## GeCSi10 in Cm
PET-OMAD-S (machine-learned potential) results
remark: doubtful: the cell and its end members may not have kept one structure
mixing enthalpy with respect to C2/m GeSi5 and C2/m CSi5: -71.38 meV per atom